Calculated properties

At the CCSD(T)//ωB97X-D3(BJ) level, the gas-phase DI process e⁻ + SnCl(NH2)2 → 2e⁻ + SnCl(NH2)⁺ + NH2 (remark: not checked against measurements) shows a thermochemical threshold energy at 0 K of 10.25 eV.

According to r²SCAN+rVV10, SiH4 adsorbed on the clean Ta(110) surface (coverage 0.81 per nm², reacted: split into SiH (on Ta) and 3 × H (on Ta), 3 Si-H bonds opened) has a net Bader charge on the adsorbate's original atoms of -2.42 e and a work function change on adsorption of -0.09 eV.

At the r²SCAN+rVV10//rev-vdW-DF2 level, adsorbed CH3C(CH)NH on Si-terminated CoSi2(111) (remark: the same calculation in rev-vdW-DF2 missed its lab check) shows a formation energy (against CH4(g), NH3(g) and H2(g)) of 2.27 eV.

At the a collision-limit estimate on PBE0-D3(BJ) with Lindemann falloff level, the gas-phase reaction Mo(PhMe)2 → Mo(PhMe) + PhMe (remark: not checked against measurements) shows a log10 of an upper bound on the rate constant in s⁻¹ (300 °C, in 100 Pa of N2) of -11.1.

According to rev-vdW-DF2, the surface reaction WCl5* + B* ⟶ WCl4* + BCl* on the W(110) slab (remark: this method puts whole depositions too far uphill) has a reaction energy (each species adsorbed separately) of -0.31 eV.

According to PBEsol on HSE06 geometries, interstitial C in β-Si3N4 in P63/m (charge 0, spin 1, about Cs symmetry, nucleus: N with 3 Si at 1.72 to 1.74 Å, 4.03 Å from the atom with the most spin, mean of 2 alike) has an isotropic ¹⁴N hyperfine coupling a of 1.12 MHz, an axial ¹⁴N hyperfine coupling b (A∥ = a + 2b) of 0.53 MHz, a quadrupole coupling eQVzz/h of ¹⁴N of -2.10 MHz and a net spin on the atom (in its Voronoi cell) of 0.018 electrons.

At the PBEsol ΔSCF on r²SCAN+rVV10 geometries level, an O atom (in C6H18N3O3Zr; bonded to H and O; accepting an H bond from O, donating an H bond to O) of the adsorbed product of the step O-Zr(NMe2)3* + O3 → O-Zr(NMe2)2(NMeCH2-OOOH)* (earlier: Zr(NMe2)4 binds at O-H and loses NMe2 as HNMe2) on hydroxylated monoclinic ZrO2 (-111) facet with 4.5 μ-OH groups per nm² (surface concentration Γ = 0.75 nm⁻²) (remark: its lab check passed, but had no case like this; the product may have lower forms; less sure, as electrons probably drifted into a level that the hole pulls down) shows a core-level O 1s binding energy (from the vacuum level of the adsorbate-free surface, calibrated to one measured line) of 538.71 eV and a core-level O 1s binding-energy shift (relative to the substrate's own line) of 3.89 eV.

At the HSE06 level, ZrNiSi in Pnma, #62 (r²SCAN meta-GGA geometry, axes labelled c, a, b from longest to shortest) shows a product ρλ of resistivity and mean free path (constant mean free path, along a) of 181 ×10⁻¹⁶ Ω m², a product ρλ of resistivity and mean free path (constant mean free path, along b) of 91.7 ×10⁻¹⁶ Ω m², a product ρλ of resistivity and mean free path (constant mean free path, along c) of 142 ×10⁻¹⁶ Ω m² and a product ρλ of resistivity and mean free path (constant mean free path, from the conductivity's mean over directions) of 128 ×10⁻¹⁶ Ω m².

According to transition-state theory on r²SCAN+rVV10, H2 adsorbed on a full inhibitor layer of butylphosphonic acid (bound by BuPO3H2 + OH* → PC4H10O3* + H2O; 3.3 per nm²) on a-HfO2 with a surface OH coverage of 6.7 per nm² (A = 1.19 nm², P = 10 Pa) (remark: this method missed its lab check on layers' densities and losses; one patch of a glass that a learned potential made) has a log10 of the equilibrium fractional coverage by the intact molecule, ignoring reactions (250 °C) of -6.6.

At the CCSD(T)//ωB97X-D3(BJ) level, the gas-phase dissociative ionization e⁻ + PtOBr2 → PtOBr + Br⁺ + 2 e⁻ (remark: not checked against measurements; includes a large, rough spin-orbit shift; a ground state's spin is unsure) shows a thermochemical threshold energy at 0 K of 13.29 eV.

At the r²SCAN+rVV10 level, K single atom on free-standing 1L h-BN with a 5-7-7-5 Stone-Wales defect (as adsorbed, bottom-side approach) (remark: the atom heals the defect) shows a Bader charge of K of 0.17 e, a Hirshfeld moment of K of 0.76 μB, a net spin moment of 1 μB, a shortest K-N distance of 3.55 Å and a shortest K-B distance of 3.57 Å.

According to r²SCAN+rVV10 on rescaled r²SCAN geometries, the bound H–vacancy pair, with the vacancy on the Zr site, in zirconium disilicide (ZrSi2) in Cmcm, #63 (hydrogen with 1 Si and 1 Zr in its coordination shell) (remark: not checked against measurements; it has a very soft mode at the vacancy, so its vibrations are rough) has a binding energy of interstitial H to the vacancy (positive if they attract, with zero-point energy from r2SCAN) of 0.50 eV.

According to HSE06, O_i in an Pt(111)/a-HfO2/Pt(111) stack (9.3 Å from the electrode's outer plane at interface 2, in the amorphous HfO2, 9.9×10¹³ per cm²) (remark: one site in one model; the defect moves or rebonds away from this site; includes another atom's leaving its site; includes a wider rearrangement of the stack; run without spin; only one void was searched; not checked against measurements) has a formation energy at the electrode's Fermi level (against O2 molecules) of -0.49 eV.

According to r²SCAN+rVV10, the reaction SiH3* → SiH2* + H* (decomposition of an adsorbed fragment; the group's H moves to a surface Si atom that is bonded to its site, and its Si atom bonds to a surface Si atom that is bonded to its site) at neighbouring atoms of two dimers in one row (Si-SiH3 and Si-H) on Si(001) 2×1 surface without co-adsorbates (2.36 nm² supercell) (remark: not checked against measurements) has a reaction energy (to the product, at the best site found) of -0.93 eV.

At the scalar-relativistic r²SCAN level, the lithium–platinum neutral-atom pair in isolation (energies in the center-of-mass system, collision at zero impact parameter, lowest state found) (remark: not checked against measurements) shows a distance of closest approach (at 300 eV) of 0.539 Å, a distance of closest approach (at 1000 eV) of 0.3553 Å and a distance of closest approach (at 3000 eV) of 0.2226 Å.

At the r2SCAN level, a Ga atom (bonded to 4 O; 3.57 Å from the defect) at interstitial H (charge -1; as a hydroxyl; nearest metals Zn at 2.5 Å, Zn at 2.6 Å, Zn at 2.7 Å, Zn at 3.0 Å and Zn at 3.0 Å) in amorphous Ga-Zn oxide (Ga:Zn = 1:5) (remark: such values missed their lab check; a learned potential made the glass; it may ionize in a larger cell; metals trap two of the electrons, and in HSE06 such forms are almost never as stable as charge +1) shows a quadrupole coupling C_Q of ⁷¹Ga of -12.0 MHz and a field-gradient asymmetry η of 0.20.

According to PBE0-D3(BJ)//ωB97X-D3(BJ), the gas-phase dissociative electron attachment e⁻ + Ga(OAc)2 → Ga(OAc) + OAc⁻ (remark: not checked against measurements) has a thermochemical threshold energy at 0 K of -0.81 eV.

According to PBEsol, the band of the skeletal bend at N bonded to two C and Hf (mixed with the torsion of CH3 bonded to N; torsion of CH3 bonded to C; one mode per cell) at the reacting site before the step O-H* + O-Hf(NEtMe)3* → (O)2Hf(NEtMe)2* + HNEtMe (earlier: Hf(NEtMe)4 binds at O-H and loses NEtMe as HNEtMe) on OH-terminated amorphous SiO2 (4.1 OH nm⁻²) (1.5 nm² surface cell) (remark: not checked against measurements; one small patch, and a learned potential made the glass; less sure, as it couples to atoms that were held; rough, from few k-points) has an infrared intensity (per cell, summed over both in-plane directions) of 110 km/mol.

According to r2SCAN, H on N's site in BN in F-43m has a distance from the H atom to its nearest neighbour, B (charge +1) of 1.24 Å, a displacement of the H atom from the lattice site (charge +1) of 0.46 Å, a distance from the H atom to its nearest neighbour, B (charge 0) of 1.11 Å, a displacement of the H atom from the lattice site (charge 0) of 0.67 Å, a distance from the H atom to its nearest neighbour, N (charge -2) of 1.05 Å and a displacement of the H atom from the lattice site (charge -2) of 1.93 Å.

According to r2SCAN, a Ga atom (bonded to 4 O; 2.89 Å from the defect) at an O vacancy (charge +2; the missing O was bonded to 2 Ga and 2 Zn; nearest metals Zn at 2.1 Å, Ga at 2.3 Å, Ga at 2.4 Å, Zn at 2.4 Å and Ga at 2.9 Å) in amorphous InGaZnO4 of low density (5.53 g/cm³) (remark: not checked against measurements; a learned potential made the glass; without the cell's charged background, about 0.2 eV higher per unit of positive charge; with the core hole its sign may differ) has an initial-state Ga 1s binding-energy shift (relative to its element's mean in the defect-free film) of 0.61 eV and an initial-state Ga 1s binding-energy shift (relative to the same atom without the defect) of 0.30 eV.

At the HSE06 on r²SCAN geometries level, a Ga atom (neighbours O at 1.80, 1.82, 1.91 and 2.06 Å; H at 1.94 Å; nearest metal Ga at 2.85 Å; 1.85 Å from the defect) at an O vacancy holding two H (charge +1; as H2; the missing O was bonded to 4 Ga; nearest metals Ga at 1.9 Å, Ga at 2.2 Å, Ga at 2.3 Å, Ga at 2.3 Å and Ga at 3.3 Å) in amorphous indium-gallium oxide (1:2 In:Ga) (remark: not checked against measurements; a learned potential made the glass; this method's Ga and In couplings were 30 to 70% too small in two measured radicals; the isotropic part lacks core polarization; this form is never the stable one in HSE06) shows an isotropic ⁶⁹Ga hyperfine coupling of 165 MHz, a principal ⁶⁹Ga hyperfine value (smallest in size) of 148 MHz, a principal ⁶⁹Ga hyperfine value (middle in size) of 148 MHz and a principal ⁶⁹Ga hyperfine value (largest in size) of 201 MHz.

At the r2SCAN level, an O atom (bonded to 1 In and 3 Zn; 2.82 Å from the defect) at an O vacancy holding two H (charge 0; as two H on metals; the missing O was bonded to 1 In, 1 Ga and 1 Zn; nearest metals Zn at 1.5 Å, Ga at 2.0 Å, In at 2.2 Å, Ga at 2.8 Å and Zn at 3.7 Å) in amorphous In-Ga-Zn-O (In:Ga:Zn = 2:1:1) (remark: not checked against measurements; a learned potential made the glass; with the core hole its sign may differ) shows an initial-state O 1s binding-energy shift (relative to its element's mean in the defect-free film) of 0.26 eV and an initial-state O 1s binding-energy shift (relative to the same atom without the defect) of 0.24 eV.

At the r2SCAN level, a Ga atom (neighbours O at 1.88, 1.91, 1.92 and 2.04 Å; H at 1.74 Å; nearest metal Zn at 2.90 Å; 1.74 Å from the defect) at an O vacancy holding one H (charge +1; as H on metal; the missing O was bonded to 1 In, 1 Ga and 2 Zn; nearest metals Ga at 1.9 Å, Zn at 2.0 Å, In at 2.5 Å, Zn at 2.6 Å and Zn at 3.3 Å) in amorphous In-Ga-Zn-O (In:Ga:Zn = 1:1:4) (remark: not checked against measurements; a learned potential made the glass; without the cell's charged background, about 0.2 eV higher per unit of positive charge; with the core hole its sign may differ) shows an initial-state Ga 1s binding-energy shift (relative to its element's mean in the defect-free film) of 0.51 eV and an initial-state Ga 1s binding-energy shift (relative to the same atom without the defect) of 0.65 eV.

At the ωB97M-V//ωB97X-D3(BJ) level, formation of the Cl⁺ fragment ion from gaseous IrCl2(OH)⁺ by neutral loss of IrCl(OH) (remark: not checked against measurements) shows a dissociation energy at 0 K of 6.36 eV.

At the harmonic transition-state theory on r²SCAN+rVV10//rev-vdW-DF2 level, the elementary step CH3CH(CH3)CH2CH(CH3)CH3* + * → CH3CH(CH3)CH2C(CH3)CH3* + H* on Ru(0001) (remark: the same calculation in rev-vdW-DF2 missed its lab check on barriers) shows a log10 of the forward rate constant in s⁻¹ (200 °C) of 5.6, a log10 of the forward rate constant in s⁻¹ (300 °C) of 6.8, a log10 of the forward rate constant in s⁻¹ (400 °C) of 7.6, a log10 of the backward rate constant in s⁻¹ (300 °C, per site at unit coverages) of 5.7 and a log10 of the reaction probability per collision from the gas (300 °C) of -1.0.

According to ωB97M-V//ωB97X-D3(BJ), the gas-phase dissociation Rh(MeCp)(CO) → Rh(MeCp) + CO (remark: not checked against measurements; far from the other functionals; a ground state's spin is unsure) has a bond dissociation energy at 0 K of 1.79 eV.

At the collision-limit rate theory on ωB97M-V//ωB97X-D3(BJ) level, the gas-phase reaction ZnCl2 + N2H4 → Zn(NH2NH)Cl + HCl (remark: this method missed its lab check on rates; no saddle was found, and the real rate may be far lower) shows a log10 of an upper bound on the rate constant in cm³ molecule⁻¹ s⁻¹ (100 °C, high-pressure limit) of -23.9, a log10 of an upper bound on the rate constant in cm³ molecule⁻¹ s⁻¹ (200 °C, high-pressure limit) of -20.6, a log10 of an upper bound on the rate constant in cm³ molecule⁻¹ s⁻¹ (300 °C, high-pressure limit) of -18.5 and a log10 of an upper bound on the rate constant in cm³ molecule⁻¹ s⁻¹ (400 °C, high-pressure limit) of -16.9.

According to RPBE//r²SCAN+rVV10, the reaction NH2* + H* → NH3(g) (recombinative desorption) at two neighbouring top atoms (Ga-NH2 and Ga-H) on otherwise H-covered GaN(0001), with one Mg atom in the nearest like top site that isn't bonded to the site (H on three top atoms in four, 1.05 nm² cell) (remark: not checked against measurements; the surface rearranged as it relaxed) has a reaction energy (to the separated products) of 0.02 eV, a reaction energy (to the adsorbed products, before desorption) of -0.76 eV and a desorption energy of the gaseous product of 0.78 eV.

At the r²SCAN with semicore states level, an O atom (bonded to 2 In, 1 Ga and 1 Zn at 1.97 to 2.21 Å) in amorphous In-Ga-Zn-O (In:Ga:Zn = 2:2:1) (quenched structure 3, no defects) (remark: such values missed their lab check; a learned potential made the glass) shows a quadrupole coupling C_Q of ¹⁷O of 1.79 MHz.

According to PBEsol ΔSCF on r²SCAN+rVV10 geometries, a Hf atom (bonded to 4 N, and to 2 Si of the surface) of intact adsorbed Hf(NMe2)4 on bare C54-TiSi2(001) (coverage 0.64 per nm²) (remark: its lab check passed, but had no case like this; the thin slab distorts; the surface is metastable, as it has a lower form; its calibration, in a metal, may not carry over; less sure for a transition metal in a compound) has a core-level Hf 4f7/2 binding energy (from the Fermi level, calibrated to one measured line) of 15.18 eV.

At the r²SCAN+rVV10 level, thiophene adsorbed on bare Mo(110) (coverage 0.89 per nm², reacted: its S on 2 Mo, 1 of its C on 3 Mo, 3 of its C on 1 Mo, 1 of its H on 1 Mo, rearranged, and in the adsorbate 1 S-C bond opened) (remark: this method missed its lab check; other products may be lower) shows a reactive adsorption energy from the gas (negative if exothermic) of -4.44 eV.

According to DD-PBE0 on HSE06 geometries, a germanium interstitial in alpha-germanium (at the measured lattice, charge +1, spin 1/2, about Cs symmetry, nucleus: Ge with 4 Ge at 2.44 to 2.45 Å, 5.68 Å from the atom with the most spin, mean of 2 alike) (remark: this charge is never the stable one) has a net spin on the atom (in its Voronoi cell) of 0.022 electrons.